DFT results

The (10-11) facet of Mg3Pd4Al2 [No. 164] (10.3 Å thick film) was studied in rev-vdW-DF2, where its work function equals 4.1 eV.
Within HSE, the (100) facet of Pd7AlGe2 [No. 139] (8.0 Å thick film) is found to have a theoretical band gap of 0.0 eV.
ordered In0.6Ga0.4Te [No. 139] was studied in PET-OMat-S (machine-learned potential), where its lowest optical phonon at the zone centre (negative if imaginary) equals 29.24 cm⁻¹.
Within MACE-MPA-0 (machine-learned potential), BaMgIn3Ga [No. 156] is found to have a highest zone-centre vibration of the computed cell of 146.9 cm⁻¹ and an energy of mixing from BaMgGa4 and BaMgIn4 in the P6/mmm structure of 12.13 meV/atom.
A Sb_Te center (site 5 of 5) in Sn4Ge2STe5 [No. 156] (1-in-20 replacement) was studied in HSE, where its theoretical gap between filled and empty levels equals 0.000 eV.
Hf substituting for Nb (site 3 of 3) in TaNb5Mo6 [C2/m] (1 in 10) was studied in rev-vdW-DF2 (remark: doubtful: it includes the strain energy of another functional's geometry), where its substitution energy equals 0.2 eV.
Within GGA-PBEsol, Pt substituting for Na in RbNaS [P4/nmm] (1 in 8) is found to have a net spin moment of the cell of 0.999 μB and a largest spin moment on one atom of 0.457 μB.
Within HSE, a neutral Ga vacancy in Y4Ga2O [I4/mmm] (35-atom cell) is found to have a density of states within about 0.4 eV of the Fermi level of 0.368 states/eV per atom.
The (001) facet of Y6Rh5Ga [No. 71] (14.5 Å thick film) was studied in vdW-DF-C09 (remark: doubtful: it includes the strain energy of another functional's geometry), where its surface energy equals 1.6 J/m2.
K2LiAgTiS4 [No. 1] was studied in r²SCAN, where its volume equals 25 Å³/atom.
Within r²SCAN, the (100) facet of Pd6CuAl2 [No. 69] (8.0 Å thick film) is found to have a density of states within about 0.2 eV of the Fermi level of 0.310 states/eV per atom.
Within BEEF-vdW, the (101) surface of Sc5IrZn4 [P4/mmm] (12.8 Å film) is found to have a work function of 3.6 eV.
The (100) facet of Fr2HgF2Cl2 [No. 139] (5.0 Å thick film) was studied in GGA-PBEsol, where its surface energy equals 0.2 J/m2.
Within GGA-PBEsol, a Ge_V center in scheelite-type YVO4 (with 12.5% germanium) is found to have a theoretical widest gap near the Fermi level of 2.659 eV and a theoretical gap between filled and empty levels of 0.000 eV. Experiment gives undoped YVO4 (I41/amd) an optical gap of 4.0 eV (approximate absorption edge).
Within r²SCAN, a neutral Si vacancy (site 1 of 4) in Ti5Nb5Si6 [Cm] (48-atom cell) is found to have a density of states within about 0.4 eV of the Fermi level of 0.736 states/eV per atom.
Within r²SCAN, WSi [No. 129] is found to have a lattice constant a of 3.167 Å and a lattice constant c of 5.578 Å.
Within HSE, a Mg_Zn center (4-fold site) in ThZn4 [No. 139] (1-in-20 replacement) is found to have a density of states within about 0.4 eV of the Fermi level of 0.433 states/eV per atom.
CoVO4 [No. 63] was studied in HISS, where its theoretical band gap equals 4.1 eV.
Within HSE, LiH2SeI [Pmma] is found to have a theoretical widest gap near the Fermi level of 4.403 eV and a theoretical gap between filled and empty levels of 4.403 eV.
Within HISS, the (100) facet of CaMnSb2 [No. 129] (10.7 Å thick film) (remark: not the ground state) is found to have a net magnetic moment of 1.1 μB/atom.
Within r²SCAN, a Co_Ge center in ilmenite-type ZnGeO3 [No. 148] (1-in-8 replacement) is found to have a substitution energy of 3.4 eV.
An Al_Ta center (site 1 of 2) in 4Hb-TaS2 (1-in-12 replacement) was studied in DFT-LDA, where its density of states within about 0.4 eV of the Fermi level equals 0.499 states/eV per atom.
Within revTPSS, K2Ag2ZrTe4 [C222] is found to have a volume of 34 Å³/atom.
Within HISS, a (110) slab of Ba2AuP (thickness ≈ 8 Å, indices referred to the ordered cell, Sb substituted for the outermost P) is found to have an electron affinity of 2.7 eV.
TiMnO4 [No. 119] was studied in GGA-PBEsol, where its largest spin moment on one atom equals 2.404 μB.
A Ta_Zr center in ZrPt2Se6 [No. 164] (1-in-4 replacement) was studied in rev-vdW-DF2, where its density of states within about 0.4 eV of the Fermi level equals 0.267 states/eV per atom.
Within r2SCAN+D3(BJ), a neutral O interstitial in GaAl7Sb8 [Cm] (32-atom cell) is found to have a theoretical widest gap near the Fermi level of 1.009 eV and a theoretical gap between filled and empty levels of 0.000 eV.
Within DFT-LDA, LaCuAuGe2 [No. 119] (remark: doubtful: it includes the strain energy of another functional's geometry) is found to have a formation energy of -0.6 eV/atom.
The (001) facet of Sr2SiO4 [No. 70] (9.7 Å thick film) was studied in HISS, where its theoretical band gap equals 5.7 eV.
The (110) surface of BaCrO4 [I41/amd] (5.6 Å film) was studied in r²SCAN, where its surface energy equals 0.4 J/m2.
Within r2SCAN+rVV10, a V_Mg^{0} center in MgTiZn2 [No. 123] (32 atoms/cell) is found to have a density of states within about 0.4 eV of the Fermi level of 0.532 states/eV per atom.
The (110) facet of TaNbCo [No. 69] (6.4 Å thick film) was studied in HSE, where its theoretical band gap equals 0.0 eV.